Computed values

[HSE06 hybrid DFT] HfZrMo4O16 (C2): energy of mixing from HfMo2O8 and ZrMo2O8 in the C2/c structure = 0.193 meV/atom
[r2SCAN meta-GGA] Y4O (Pm-3m), Cl dopant on an O site, site fraction 1/8 (remark: doubtful): substitution energy = 2.4 eV
[r²SCAN+SOC] La3Si2C2 (I4/mmm), (100)-oriented surface, slab thickness = 7.6 Å: work function = 3.1 eV
[PET-OMat-S+D3(BJ) (machine-learned potential)] BiSbTe3 (R3m): energy of formation = -0.2 eV per atom
[r²SCAN+rVV10] InSbSnS (R3m), (11-20)-oriented surface, slab thickness = 4.8 Å: surface energy = 0.4 J/m²
[HSEsol] WMoRu6 (P-3m1), (0001)-oriented surface, slab thickness = 8.6 Å: density of states within about 0.2 eV of the Fermi level = 0.756 states/eV per atom
[SevenNet-0 (machine-learned potential)] PbSnO3 (R-3), (11-20)-oriented surface, slab thickness = 5.5 Å: surface energy = 0.6 J/m²
[optB88-vdW] La3Pt2 (R-3), neutral vacant La site (5-fold site), supercell size: 30 atoms, chemical potential limit: La-rich (remark: doubtful: it includes the strain energy of another functional's geometry): defect formation energy = 0.9 eV
[MACE-MPA-0 (machine-learned potential)] Np4As3P (Im-3m): volume = 21 Å³ per atom
[r2SCAN meta-GGA] SnCl2 (C2/m), neutral Cl vacancy (site 2 of 3), 27-atom cell: net spin moment of the cell = 1 μB, largest spin moment on one atom = 0.256 μB
[r2SCAN meta-GGA] Ba2SrSb2 (P-3m1), (10-10)-oriented surface, slab thickness = 9.9 Å: surface energy = 0.7 J/m²
[MACE-MPA-0 (machine-learned potential)] Ba2LaRuO6 (R-3), Br dopant on an O site, site fraction 1/18 (remark: not the ground state; doubtful): substitution energy = 2.2 eV
[r2SCAN meta-GGA] MgMn2Cl6 (C2/m), two-dimensional (2D) nanosheet, 1-layer-thick film (remark: not the ground state; doubtful: it includes the strain energy of another functional's geometry): energy of formation = -1.8 eV per atom
[DFT (PBEsol)] Ta8Nb2MoW (I4/mmm): density of states within about 0.4 eV of the Fermi level = 1.132 states/eV per atom, energy of mixing from Ta4NbW and Ta4NbMo in the P4/mmm structure = 0.844 meV/atom
[DFT-LDA] Ga2AlPAs2 (P3m1), neutral vacant Ga site (site 1 of 4), cell size N_atoms = 48 (remark: doubtful): net spin moment of the cell = 0.908 μB
[r2SCAN meta-GGA] Y8CP3S4 (R-3m): lattice constant a = 7.831 Å, lattice constant c = 19.30 Å
[r2SCAN meta-GGA] Sn3Se4 (C2/m): theoretical band gap = 0.0 eV
[vdW-DF2] half-Heusler MnRhSb, (110)-oriented surface, slab thickness = 6.4 Å (remark: doubtful: it includes the strain energy of another functional's geometry): surface energy = 1.0 J/m²
[DFT (PBEsol)] Pb3SSe2 (C2/c), (010)-oriented surface, slab thickness = 12.8 Å: ionization potential = 4.6 eV
[r2SCAN meta-GGA] Y4Ru3Ni (I4/mmm), (100)-oriented surface, slab thickness = 7.1 Å: work function = 3.8 eV
[r2SCAN meta-GGA] SnPbSi4CGe5 (R3): density = 5.260 g/cm³, mean distance to the nearest neighbour = 2.262 Å, lattice constant a = 6.737 Å, lattice constant c = 19.60 Å, mean distance from Sn to its 4 nearest neighbours = 2.518 Å, mean distance from Pb to its 4 nearest neighbours = 2.590 Å
[r2SCAN meta-GGA] PtRh2S4 (I41/amd), Se substituting for S, 1 in 16: density of states within about 0.4 eV of the Fermi level = 0.513 states/eV per atom
[r2SCAN meta-GGA] MgAg2SiS4 (I-42m), (100) surface, 13.7 Å film: ionization potential = 6.5 eV
[r2SCAN meta-GGA] Ta3WMo2, (100)-oriented slab, thickness: approx. 9 Å, indexing: ordered cell, substitution: Cr for outermost Mo: work function = 4.7 eV
[r2SCAN meta-GGA] Au3Ag7In2 (P3m1), neutral Au on the Ag site (site 3 of 7), cell size N_atoms = 48: mean outward shift of the defect site's first shell of neighbours = 0.000 Å, largest shift of a host atom = 0.013 Å
[rVV10] TaSn2S4Se2 (P-3m1), Ga dopant on a Sn site, site fraction 1/8: substitution energy = 0.1 eV
[optB88-vdW] SrCa2Cu9 (C2/m), (100)-oriented surface, slab thickness = 4.2 Å (remark: doubtful: the k-mesh, or the interpolation on it, may be too coarse): density of states within about 0.2 eV of the Fermi level = 0.340 states/eV per atom
[DFT-LDA] K5H4F (Immm), Cl dopant on a F site, site fraction 1/5: theoretical widest gap near the Fermi level = 3.256 eV, theoretical gap between filled and empty levels = 3.256 eV
[HSE06 hybrid DFT] B3N2P (I-4m2) (remark: doubtful: it includes the strain energy of another functional's geometry): energy of formation = -0.5 eV per atom
[MACE-MPA-0 (machine-learned potential)] Pt4SSe7 (P3m1), neutral vacant Se site (site 4 of 7), 36-atom host supercell, chemical potentials taken from the elemental phases (remark: doubtful: it includes the strain energy of another functional's geometry): defect formation energy = 1.4 eV
[HISS] NbVO5 (P21/m), (010)-oriented surface, slab thickness = 7.4 Å: theoretical band gap = 4.2 eV
[vdW-DF2] Zr2Ir3PtSi4 (P-4m2), neutral interstitial Zr, cell size N_atoms = 30: density of states within about 0.4 eV of the Fermi level = 0.423 states/eV per atom